Computed values

Calculations on ZrRu3Si2 [P6/mmm] with PBEsol yield a min. optical phonon freq. at Γ (imag. as negative) of 15.29 cm⁻¹. With MEAM (force field), we obtain for fluorite-type platinum dialuminide [No. 225] (uniaxial strain ε = +2.4% along [111]) a min. optical phonon freq. at Γ (imag. as negative) of 306.4 cm⁻¹. Calculations on Rb2RuO2Cl4 [I4/mmm] (on the lattice of Cs2RuO2Cl4) with r2SCAN (remark: doubtful: two programs disagree under PBEsol) yield a min. optical phonon freq. at Γ (imag. as negative) of -121.5 cm⁻¹. With r2SCAN, we obtain for trigonal Sc₅FeSe₆ [No. 162] (in the unit cell of Sc₅FeTe₆) (remark: doubtful: the cells may be in different spin or electronic states, so their differences needn't come from the stated change) a min. optical phonon freq. at Γ (imag. as negative) of -174.9 cm⁻¹.